Task: estimate the r2SCAN result for a freestanding 3.92-nm-thick (0001)-oriented thin film of ditantalum nitride (Ta2N) (P-3m1, no. 164) (atomic layers: 24, termination: Ta on N (both surfaces), as-cut outer layer spacing: 1.26 Å, temperature: 300 K, current direction: [11-20], projection: atomic spheres).
Answer: proportion of conductance from surface states in the ballistic limit (weight within 5 Å of the surface exceeding 75%) 0.0 %